DFT results

## ZB InAs, As-site Sn (Sn_{As}), +1 charge state with 2 unpaired e⁻, excluding scattering by free carriers
r2SCAN + T-matrix and Boltzmann transport results
remark: this method missed its lab check on dopants that give free carriers; the defect's scattering is probably a little low; leaves out scattering by the defect's spin or reorientation; rough, as its electronic state depends on the k-points; the host's gap nearly or wholly closes in this functional; sensitive to a small gap between the defect's levels
concentration of defects at which the phonon thermal conductivity at 300 K falls by 10%: 4.8e+18 cm^-3
concentration of defects at which the phonon thermal conductivity at 300 K falls by 50%: 9.7e+19 cm^-3

## clean Cu(100) surface, C atom (in C5H5Mg; bonded to H, 2 C and Mg; one of 5 alike) of reacted MgCp2 (split into C5H5Mg (on Cu) and C5H5 (on Cu)), at a coverage of 0.99/nm²
r2SCAN on r2SCAN+rVV10 geometries results
remark: other products may be lower
Bader charge on C in the ground state: -0.27 e

## additional molybdenum atom in the amorphous HfSiO4 matrix, defect charge 0, ensemble average over cells
r2SCAN results
remark: a learned potential made the glass; an electronic state is unsure; charge or spin leaves the guest in some cells
elastic strain energy of the glass network at the migration transition state: 1.78 eV

## Mo1 N1 [Pnma], Ga solute, element-rich limits at μi = μi(pure element) or where a vacancy formation energy reaches zero, other compounds neglected
PBEsol on r2SCAN geometries results
remark: the same calculation in r2SCAN missed its lab check; the perfect host can distort, which makes this less sure; this route is in doubt
activation energy for Mo-vacancy-mediated diffusion at equilibrium under Mo-rich conditions, referenced to the most stable site: 3.96 eV
N-rich equilibrium activation enthalpy of diffusion via V_Mo, with its most stable site as the zero of energy: 2.89 eV

## diamond cubic Si [Fd-3m], Au on Si's site next to Ge on Si's site, charge 0, spin 3/2, about C3v symmetry, nucleus: Si with 4 Si at 2.35 to 2.36 Å, 6.02 Å from the atom with the most spin, mean of 3 alike
DD-PBE0 on HSE06 geometries results
remark: the ground state is unsure; the isotropic part lacks core polarization
Si-29 contact hyperfine constant: -6.68 MHz
anisotropic HF interaction constant b for ²⁹Si (defined by A∥ = a + 2b): -1.46 MHz

## cleavage of one Br atom from adsorbed SiH3Br to form SiH3* and Br* on the Sc/Si termination of ScSi(010) (axes chosen so that c < a < b)
harmonic transition-state theory on r2SCAN+rVV10//rev-vdW-DF2 results
remark: the same calculation in rev-vdW-DF2 missed its lab check on barriers; the saddle has no imaginary mode on a rigid slab; it probably has a faster way to split; the saddle is mainly another motion than the bond's breaking
log10 kf(200 °C) in s⁻¹: 12.1
log10 kf(300 °C) in s⁻¹: 12.1
log10 kf(400 °C) in s⁻¹: 12.2
log10 of the site-normalized backward rate constant in s⁻¹ at unit coverages, 300 °C: 0.2
log10 of the fraction of gas-phase collisions with the surface that lead to reaction at 300 °C: 0.0

## antipolar Pbca-HfO2 with 3.12% of the host cations replaced by barium and 6.25% by tantalum, fully relaxed, single Hf29Ta2BaO64 SQS
r2SCAN+rVV10 results
cell volume per cation: 33.22 Å³

## Al3 Ru2 [I4/mmm], Al-site Zr (Zr_{Al}), most stable of the symmetry-inequivalent sites, chemical-potential limits from the pure elements or the onset of spontaneous vacancies, other compounds neglected
optB86b-vdW on r2SCAN geometries results
remark: not checked against measurements
heat of solution of bulk zirconium at the Ru-rich limit: -1.28 eV
heat of solution of bulk zirconium at the Al-rich limit: -0.16 eV

## amorphous InGaZnO4 quenched at 3 K/ps, O atom (bonded to 2 In, 1 Ga and 1 Zn; to 2 In and 1 Ga without the defect; 2.47 Å from the defect) at interstitial H (charge -1; as a hydroxyl; nearest metals Ga at 2.4 Å, Zn at 2.4 Å, In at 2.5 Å, In at 2.8 Å and Ga at 3.3 Å)
LAK on r2SCAN geometries results
remark: such values missed their lab check; a learned potential made the glass; it may ionize in a larger cell; metals trap two of the electrons, and in HSE06 such forms are almost never as stable as charge +1; includes a lasting rearrangement of the glass
¹⁷O C_Q: 1.56 MHz

## the aqueous oxidation of the Ge-Si bond of GeHF2-SiH3 (a cluster model of SiGe) by H2O2, 3 further explicit waters, etchant at 1 mol/L, multistep oxidation
ωB97M-V/C-PCM//B3LYP-D4 results
remark: this method missed its lab check
Gibbs energy of the third transition state relative to the separated reactants (Ge-O forms, O-O breaks and 2 H transfers, 25 °C): 77.5 kJ/mol

## Pt [Fm-3m], Fe impurity on the (111) surface, unreconstructed stepped (332) slab, type-B close-packed step edge with a triangular microfacet, terraces 12.8 Å across, terrace-adsorbed Fe in the fcc hollow position, 8.3 Å of step per adatom
PBEsol results
height relative to the unrelaxed terrace: 1.76 Å
minimum Fe-Pt distance: 2.37 Å

## bare Mo(110), one impact of a neutral 5 eV Cl atom, incident along the normal, on a line that passes 0.87 Å from Mo at the top and 0.84 Å from Mo 2.1 Å below the top, slab at 0 K
r2SCAN molecular dynamics results
remark: one trajectory, not a mean
residual kinetic energy of the retained atoms when the run ends at 640 fs: 2.18 eV
net potential energy gained by the end of the 640 fs simulation: -1.66 eV
energy dissipated by the damping representing the surrounding solid by the end of the 640 fs run: 4.41 eV

## wurtzite AlN [P63mc], Sc on Al's site next to a vacancy of Al, charge -2, spin 1/2, about C1 symmetry
HSE06 results
total aluminum spin population: 0.01 electrons
total nitrogen spin population: 0.99 electrons
total scandium spin population: 0.00 electrons

## O interstitial near the SiO2/4H-SiC(11-20) interface, within amorphous SiO2, 1.0 Å off interface 2, attached to 2 Si in charge state q = +2, to 2 Si in charge state q = -2
HSE06 results
remark: one site in one model; a metastable level; its rebonding leaves an atom further out short of a bond; this method missed its lab check
vertical charge transition level (charge -1 to -2) above the valence-band maximum of 4H-SiC: 2.32 eV
E_relax after vertical transition (-1 → -2): 0.50 eV
ΔQ = (Σ mi ΔR_i²)^½ between charge states -1 and -2: 1.5 amu^½ Å

## bare α-Al2O3(0001), band of the rock of CH3 bonded to Si (the highest in wavenumber of 4 such; 3 modes per cell) at the reacting site after the step SiMe3Cl → SiMe3* + Cl*, 1.4 nm² cell
rev-vdW-DF2 results
remark: not checked against measurements; other bonds also changed, which the equation doesn't show; the product may have lower forms
infrared intensity I⊥ (per cell, field perpendicular to the surface plane): 49 km/mol

## α-cristobalite SiO2(101) with 4.9 single silanols per nm², band of the Si-O stretch of O bonded to Mo and Si (mixed with the Mo-O stretch of O bonded to Mo and Si; one mode per cell) at the reacting site after the step O-MoOCl3* + NH3 → O-MoOCl2(NH2)* + HCl (earlier: MoOCl4 binds at O-H and loses Cl as HCl), 1.6 nm² cell
PBEsol results
remark: such values missed their lab check in r2SCAN+rVV10; the product may have lower forms
wave number (harmonic): 999 cm⁻¹